When GaAuMg2Sr (I4mm) is calculated with r²SCAN, the DOS near E_F (about ±0.2 eV) is 0.612 states/eV per atom. When the (11-20) surface of Ni2AgCuIn2 (P3m1) (8.7 Å film) is calculated with BLYP, the DOS near E_F (about ±0.2 eV) is 0.576 states/eV per atom. When a thin film exposing the (110) face of CoRuY2 (about 7 Å thick, with Cu for the outermost Co) is calculated with HSE06, the DOS near E_F (about ±0.2 eV) is 0.569 states/eV per atom. When an isolated sheet of SnZrS2Te2 (Pm) (2 layers) is calculated with r²SCAN, the DOS near E_F (about ±0.2 eV) is 0.252 states/eV per atom. When In2NiY (Cmcm) is calculated with mBEEF, the DOS near E_F (about ±0.2 eV) is 0.447 states/eV per atom. When a CuCaAs(11-20) slab (P-6m2) (6.1 Å film) is calculated with r²SCAN, the DOS near E_F (about ±0.2 eV) is 0.116 states/eV per atom. When the (001) surface of SrMg2Rh (Cmcm) (12.0 Å film) is calculated with PBEsol, the DOS near E_F (about ±0.2 eV) is 0.444 states/eV per atom. We ran r²SCAN on a thin film exposing the (110) face of BiSnGa (about 12 Å thick, with Zn for the outermost Ga) (remark: doubtful) and found that its DOS near E_F (about ±0.2 eV) is 0.531 states/eV per atom. When an IrRu5(10-10) slab (P-62m) (16.2 Å film) is calculated with HSE06, the DOS near E_F (about ±0.2 eV) is 0.882 states/eV per atom. When PdBaSb2 (Cmcm) is calculated with HSE06 (remark: doubtful), the DOS near E_F (about ±0.2 eV) is 0.251 states/eV per atom. When the (010) surface of CoNiAs (Pnma) (3.5 Å film) is calculated with r²SCAN, the DOS near E_F (about ±0.2 eV) is 0.790 states/eV per atom, the spin polarization near E_F is -17.54 % and the largest single-site spin moment (m_max) is 1.780 μ_B. We ran rMS-RPBEl on a (010) film of Hf2ZrIn3 (about 13 Å thick ({110} on the underlying tetragonal axes)) and found that its DOS near E_F (about ±0.2 eV) is 0.661 states/eV per atom. When InTi4GeC2 (P-6m2) is calculated with HISS, the DOS near E_F (about ±0.2 eV) is 0.313 states/eV per atom. We ran HSE06 on a thin film exposing the (10-10) face of GaAu (about 10 Å thick, with Pb for the outermost Ga) (remark: doubtful) and found that its DOS near E_F (about ±0.2 eV) is 0.311 states/eV per atom. When the (110) surface of Ti4RuCoCu2 (P4mm) (4.3 Å film) is calculated with PBEsol, the DOS near E_F (about ±0.2 eV) is 1.142 states/eV per atom and the largest single-site spin moment (m_max) is 0.000 μ_B. When the (11-20) surface of CaPtP (P63/mmc) (8.0 Å film) is calculated with rev-vdW-DF2, the DOS near E_F (about ±0.2 eV) is 0.715 states/eV per atom. We ran PBEsol on a PtLaAs(11-20) slab (P-6m2) (4.3 Å film) and found that its DOS near E_F (about ±0.2 eV) is 0.632 states/eV per atom. When the (11-20) surface of Hf4SbAs2P (P-6m2) (7.5 Å film) is calculated with r²SCAN, the DOS near E_F (about ±0.2 eV) is 0.529 states/eV per atom. When a thin film exposing the (100) face of In2Pd7Ba3 (about 14 Å thick (on the ordered crystal's own axes), with Al for the outermost In) is calculated with PBEsol (remark: doubtful: a label or description may not fit the structure that was computed), the DOS near E_F (about ±0.2 eV) is 0.453 states/eV per atom. When Fe4Co5 (I4/mmm) is calculated with LDA, the DOS near E_F (about ±0.2 eV) is 1.025 states/eV per atom, the spin polarization near E_F is -70.86 % and the largest single-site spin moment (m_max) is 2.675 μ_B. We ran r2SCAN+rVV10 on tetragonal SnO and found that its DOS near E_F (about ±0.2 eV) is 0.034 states/eV per atom. We ran vdW-DF3-opt2 on a TiZrSiGe(010) slab (Pm) (9.2 Å film) and found that its DOS near E_F (about ±0.2 eV) is 0.409 states/eV per atom. When a CuPdBaSb2(100) slab (P4/nmm) (7.0 Å film) is calculated with r²SCAN, the DOS near E_F (about ±0.2 eV) is 0.708 states/eV per atom. When the (010) surface of Ba2ZnAl2 (Immm) (10.3 Å film) is calculated with EV93, the DOS near E_F (about ±0.2 eV) is 0.978 states/eV per atom.